Simulation summary

Within ωB97M-V//r2SCAN+rVV10, SiH2 adsorbed on amorphous Al2O3 with 7.2 OH per nm² (coverage 0.90 per nm², reacted: SiOH3 (with OH from the surface, on Al)) (remark: not checked against measurements; one small patch, and a learned potential made the glass; the surface is metastable, as it has a lower form; other products may be lower) is found to have a reactive adsorption energy relative to the gas-phase molecule (negative = exothermic) of -2.11 eV. TiCl4 adsorbed on bare wurtzite ZnO(10-10) (coverage 0.75 per nm², reacted: split into TiCl3 (on O and Zn) and Cl (on Zn), 1 Ti-Cl bond opened) was studied in rev-vdW-DF2//r2SCAN+rVV10 (remark: not checked against measurements; other products may be lower), where its reactive adsorption energy relative to the gas-phase molecule (negative = exothermic) equals -2.95 eV.